compound, symmetry, case, functional, volume [Å^3/atom]
Ag2CuAl, Cm, Cm order with 50% unlike pairs, DFT (r2SCAN), 15
Mo2Cr2CN3, P3m1, biaxially strained by +1% in the (10-10) plane, PET-OMat-S (machine-learned potential), 9